DFT results

Crystal; Case; Theory; Remark; Result
amorphous InGaZnO4 with a low mass density of 5.53 g cm⁻³; In atom (bonded to 5 O at 2.03 to 2.25 Å), pristine, quenched model 6; r2SCAN with semicore states; "such values missed their lab check, which had only other elements; a learned potential made the glass"; ¹¹⁵In quadrupolar coupling constant C_Q -238 MHz
AlCl3 adsorbed on amorphous Si3N4 with 4.3 F and 4.3 NH per nm²; adsorbed without dissociation, 0.86/nm²; RPA@PBEsol//r2SCAN+rVV10; "not checked against measurements; one small patch, and a learned potential made the glass; counts from the monomer, though the vapour can be largely dimers; the surface is metastable, as it has a lower form"; adsorption energy (negative if bound) -1.54 eV